First-principles data

r2SCAN+rVV10 predicts that MnGa2TeSe3 (space group P1) (at 300 K) has a lattice thermal conductivity along the a axis within a single 100 nm grain of 2.5 W m-1 K-1, a lattice thermal conductivity along the b axis within a single 100 nm grain of 2.6 W m-1 K-1 and an intragranular κ_lat along the c axis (grain size 100 nm) of 3.4 W m-1 K-1. r²SCAN predicts that BaY2F8 (space group #12) has a root mean square displacement (RMSD) of F along the crystallographic a axis at 298 K of 0.112 Å, a √⟨u_b²⟩ of F at 298 K of 0.097 Å and an rms vibrational amplitude of fluorine in the c direction at 298 K of 0.110 Å. r2SCAN+rVV10 gives GeTeSe (space group P1) (at 600 K) a κL,a of 2.1 W m-1 K-1, a lattice thermal conductivity along the b axis of 0.78 W m-1 K-1 and a phonon thermal conductivity parallel to c of 0.38 W m-1 K-1. HSE06 + SOC gives electrons in Ba(PF6)2 (space group P-4m2) a S (300 K, doping 1e+18 cm⁻³) of -433 uV/K, a S (300 K, doping 1e+19 cm⁻³) of -240 uV/K and a S (300 K, doping 1e+20 cm⁻³) of -84 uV/K.